DFT results

1. bismuth-doped 4H-SiC (P6_3mc) with [Bi_C] = 3.8×10²⁰ cm⁻³ (0.781% of that sublattice), periodic array of neutral dopants, site beside 4 Si (hexagonal), at the undoped r2SCAN lattice, site symmetry 3m, no spin-orbit coupling: TASK on r2SCAN geometries (remark: not checked against measurements; another form is close in energy, and other methods may prefer it; its carriers are neither clearly free nor bound) computed mean energy of the lowest minority-spin impurity band in the gap (above the valence band edge) 0.22 eV, computed bottom of the lowest minority-spin impurity band in the gap (above the valence band edge) 0.11 eV, computed top of the lowest minority-spin impurity band in the gap (above the valence band edge) 0.66 eV, filling of the lowest minority-spin impurity band in the gap 100 %, share on Bi of the lowest minority-spin impurity band in the gap 27 %, share on Bi's neighbors of the lowest minority-spin impurity band in the gap 13 %